Calculated properties

Mg₂ZnNpO₆ in R3, no. 146
functional: r2SCAN meta-GGA
magnitude of the spin contribution to the neptunium magnetic moment in the presence of SOC: 0.96 Bohr magnetons
total spin mag. moment incl. SO coupling: 0.95 μB per formula unit

ScMn2B4 in Immm
functional: r2SCAN meta-GGA
avg. Im ε_inter for λ from 800 to 2500 nm: 25

Ti₂SnS₄ in C2/m, no. 12
functional: r2SCAN meta-GGA
Ti 3d PDOS at E_F (states/eV/Ti atom): 1.16
Sn 5s PDOS at E_F (states/eV/Sn atom): 0.027
Sn 5p PDOS at E_F (states/eV/Sn atom): 0.36
S 3p PDOS at E_F (states/eV/S atom): 0.081

MgAgSb in I-4c2
functional: r2SCAN shifted to the HSE06 gap
calculated absorption onset energy minus bandgap: 0.45 eV
photon energy at which the direct absorption coefficient reaches 10 μm⁻¹: 1.34 eV
589 nm absorption coefficient due to k-conserving transitions: 42 per μm
ideal solar cell efficiency for a 0.5 μm thick absorber with direct absorption only: 3.9 %

Sr₂Mg₂Au in C2/c, no. 15
functional: r2SCAN meta-GGA
remark: metallic, and in good metals electrons carry most of the heat
Pugh's ductility index (B/G): 2.70
speed of sound (longitudinal): 3.09 km s⁻¹
S-wave velocity V_S: 1.54 km s⁻¹
v_m: 1.73 km s⁻¹
characteristic Debye temperature Θ: 164 K
κ_min: 0.35 W/m·K

Rb₃Na₂AgF₉ in C2/m, no. 12
functional: r2SCAN meta-GGA
average QTAIM charge of Rb: 0.91 e
average QTAIM charge of Na: 0.90 e
average QTAIM charge of Ag: 1.71 e
average QTAIM charge of F: -0.69 e

InAlSe₃ in Cmc2₁, no. 36
functional: r2SCAN+rVV10
m_h* (∥ b): 0.63 m₀
m_h* along a: 1.2 m₀
hole effective mass along the c axis: 2.7 m₀

Na₃Np₂PuS₆ in C2/m, no. 12
functional: HSE06 hybrid DFT
calculated smallest valence-to-conduction band separation at the same k-point: 1.66 eV

LuTeBr in Pmmn
functional: r2SCAN+rVV10
calculated lowest direct bandgap including spin-orbit interaction: 1.50 eV

MnGaBr₂F in P4/mmm, no. 123
functional: r2SCAN+U
E_f: -1.41 eV per atom

CsHgVCl₆ in C2, no. 5
functional: r2SCAN+U+rVV10
d_NN(V–Cl): 2.37 Å
d_NN(Hg–Cl): 2.64 Å
d_NN(Cs–Cl): 3.41 Å

cobalt hexafluorozirconate in R3̄m, no. 166
functional: r2SCAN+U
effective hole mass parallel to the ab plane: 33 m₀
hole effective mass along the c axis: 29 m₀